Computed values

formula  space group  system  method  remark  result
ordered Hf0.5Zr0.5O2  Pc  carbon replacing oxygen adjacent to carbon replacing oxygen, polar orthorhombic structure, (001) planes alternately Hf and Zr, total charge +2, occupying the O positions bonded to 2 Hf (d = 2.04–2.13 Å) plus 1 Zr (d = 2.17 Å) and to 2 Hf (d = 2.04–2.14 Å) plus 1 Zr (d = 2.17 Å)  r²SCAN  leaves out electrons in basins with no nucleus  atoms-in-molecules (AIM) charge of one hafnium atom 2.1 Å from the defect's center 2.54 e; atoms-in-molecules (AIM) charge of one oxygen atom 2.5 Å from the defect's center -1.31 e; atoms-in-molecules (AIM) charge of one hafnium atom 2.5 Å from the defect's center 2.61 e; atoms-in-molecules (AIM) charge of one zirconium atom 2.6 Å from the defect's center 2.62 e; atoms-in-molecules (AIM) charge of one oxygen atom 2.6 Å from the defect's center -1.32 e; atoms-in-molecules (AIM) charge of one oxygen atom 2.7 Å from the defect's center -1.31 e
a-HfO2 functionalized with OH at 6.7 groups/nm²  -  surface Hf atom (bonded to 6 O, and to Cl of the adsorbate; 1.4 Å below the adsorbate-free surface's top heavy atom) beside reacted HCl (split into Cl (on Hf) and H (on O)), surface coverage 0.84 nm⁻²  r2SCAN on r2SCAN+rVV10 geometries  one small patch, and a learned potential made the glass; other products may be lower  ground-state Bader charge of Hf 2.65 e; net Bader charge of the core-ionized hafnium atom, core-hole charge included 2.78 e